Calculated properties

## Ti4RuAg (P4/mmm), (110) surface, 8.5 Å film
DFT-HSE06 results
theoretical band gap: 0.00 eV

## LaAuAl (Imm2), neutral La vacancy (12-fold site), 24-atom cell, from the pure elements
DFT-PBEsol results
formation energy: 3.03 eV

## La5Ag2Sn (I4/mcm), neutral Sn vacancy, 32-atom cell
DFT-r2SCAN results
mean outward shift of the defect site's first shell of neighbours: -0.228 Å
largest shift of a host atom: 1.236 Å

## MgZnSiO4 (Cm, #8), B incorporated on the Si sublattice (site 1 of 2), 1 in every 4 substituted
DFT-PBEsol results
net spin moment of the cell: 1 μB
largest spin moment on one atom: 0.265 μB

## YGa4ScN6 (C2/m, #12)
PET-MAD-S 1.6 (machine-learned potential) results
shear modulus (Hill average): 108.9 GPa
Young's modulus (Hill average): 279.3 GPa
highest zone-centre vibration of the computed cell: 697.6 cm⁻¹
Poisson's ratio (Hill average): 0.282
longitudinal speed of sound in a polycrystal: 7.458 km/s
transverse speed of sound in a polycrystal: 4.108 km/s

## In2Te2S3 (C2/m, #12)
r2SCAN+D3(BJ) results
formation energy: -0.39 eV/atom

## GaB4As5 (Imm2, #44)
WC results
remark: doubtful
electron effective mass: 0.29 m_e

## Zr2TiMoZn2 (Cmmm, #65)
DFT-PBEsol results
formation energy: -0.22 eV/atom